According to optB88-vdW on rev-vdW-DF2 geometries, an ordered monolayer of the alcohol C8H18O (R-OH → RO* + ½ H2, R = octyl) on (111) face of bare aluminum (4.15 × 10¹⁴ molecules/cm², 2 per cell) (remark: this kind of calculation missed its lab check; such changes were mostly too negative; noisy by about 0.05 eV; a thicker slab binds a little more weakly) has a ΔΦ of -1.48 eV.

According to r²SCAN+rVV10 on rev-vdW-DF2 geometries, an ordered monolayer of the phosphonic acid C12H27O3P (R-PO(OH)2 → RPO3H* + ½ H2, R = dodecyl) on (111) face of bare platinum (3.75 × 10¹⁴ molecules/cm², 1 per cell) (remark: this kind of calculation missed its lab check; such changes were mostly too negative) has a ΔΦ of -1.77 eV.